Simulation summary

ZrSiO4 with an amorphous structure, one H2O molecule, at one cell's lowest site, centred 2.28 Å from the nearest atom of the undisturbed glass, closest contact H to O 1.59 Å, at rest by r2SCAN+rVV10 (remark: a learned potential made the glass; bonds of the glass change; for the intact gas, which may also react with the glass) -> highest harmonic frequency from the guest-only partial Hessian 3080 1/cm, 2nd highest harmonic normal-mode frequency of the gas species with the glass network fixed 3030 1/cm, 3rd highest guest harmonic frequency in the frozen-host approximation 1660 1/cm, 4th highest harmonic eigenfrequency of the guest with the glass immobilised 980 1/cm, 5th highest harmonic eigenfrequency of the guest with the glass immobilised 940 1/cm, 6th highest harmonic eigenfrequency of the guest with the glass immobilised 750 1/cm